- Mn2PCl (Cm): r²SCAN+rVV10 magnetic moment 0.0 μB/atom
- SnS2, sheet, +3% biaxial strain in its plane: PBEsol lowest optical phonon at the zone centre (negative if imaginary) 194.1 cm⁻¹